Computed values

RbAg2CuTe2 (space group C2/m) by r²SCAN+rVV10 => mean atoms-in-molecules (AIM) charge on Rb 0.79 e, mean atoms-in-molecules (AIM) charge on Ag 0.11 e, mean atoms-in-molecules (AIM) charge on Cu 0.20 e, mean atoms-in-molecules (AIM) charge on Te -0.61 e
NaBaY(BO3)2 (space group R-3) by r²SCAN => electric field gradient Vzz at Na 2.04 ×10²¹ V/m², Na quadrupolar asymmetry parameter ηQ 0.00, magnitude of the Na quadrupole coupling constant 5.12 MHz, Na NQR frequency ν_NQR (highest line) 2.56 MHz, electric field gradient Vzz at Ba 10.9 ×10²¹ V/m², Ba quadrupolar asymmetry parameter ηQ 0.00
Ti5Ru6Ga (space group Immm) by r²SCAN => ħω_p (intraband, unscreened) 3.52 eV, minimum unscreened plasma energy over polarizations 3.24 eV, lowest bulk plasmon energy 12.52 eV, fraction of incident sunlight absorbed by an opaque specimen 44 %, luminous transmittance of a 10 nm thick film 10 %, hyperbolic bandwidth 0.00 eV
Ca3Ga2Ge2 (space group C2/m) by r²SCAN => 4s orbital population per Ga atom (occupied states) 1.1, barycentre of the filled part of the Ga 4s band referenced to the Fermi energy -6.99 eV, 4p orbital population per Ga atom (occupied states) 2.7, barycentre of the filled part of the Ga 4p band referenced to the Fermi energy -2.76 eV, 4s orbital population per Ge atom (occupied states) 1.5, barycentre of the filled part of the Ge 4s band referenced to the Fermi energy -8.27 eV
LaPtGeO (space group P4/nmm) by r²SCAN (remark: metallic, and in good metals electrons carry most of the heat) => Pugh's ratio B/G 2.76, P-wave velocity VP 3.78 km/s, shear wave velocity 1.87 km/s, vm 2.10 km/s, Debye temp. 234 K, glass limit of κ_lat 0.59 W m⁻¹ K⁻¹
MgZn2-type TiZn2 by r²SCAN => mean atoms-in-molecules (AIM) charge on Ti 1.11 e, mean atoms-in-molecules (AIM) charge on Zn -0.56 e
Rh4PtIn5 (space group P4/mmm) by r²SCAN => Bader volume averaged over Rh sites 18.0 Å3, Bader volume averaged over Pt sites 20.6 Å3, Bader volume averaged over In sites 14.9 Å3
YPd14Sb (space group P4/mmm) by r²SCAN => Y 4d PDOS at EF (states/eV/Y atom) 0.20, Pd 4d PDOS at EF (states/eV/Pd atom) 0.98, Sb 5s PDOS at EF (states/eV/Sb atom) 0.11, Sb 5p PDOS at EF (states/eV/Sb atom) 0.40
PrZn2PN4 (space group I-42m) by r²SCAN => in-plane electron effective mass m*ab 0.30 m0, electron effective mass me* along the c direction 0.39 m0
Ba3Fe2InO9 (space group P-3m1) by r²SCAN+U => plasma energy 1.60 eV, rms Fermi velocity ⟨v_F²⟩^(1/2) 2.85 ×10⁵ m/s, product of electrical resistivity ρ and carrier mean free path λ 62.8 ×10⁻¹⁶ Ω m², lowest plasma frequency ωp 1.43 eV, largest principal plasma frequency 1.69 eV, electrical resistivity times electron mean free path (ρ·λ) for transport along the best axis 56.2 ×10⁻¹⁶ Ω m²
RbNaMgP2O7 (space group Cmc2_1) by r²SCAN => band gap pressure coefficient 70.9 meV/GPa, theoretical V(dE_g/dV) -2.57 eV, theoretical direct band gap deformation potential ∂Eg,dir/∂ln V -2.79 eV, inverse volume compressibility 36.3 GPa
Li4CrNbTe2O12 (space group P1) by r²SCAN => volume 10.0 Å3/atom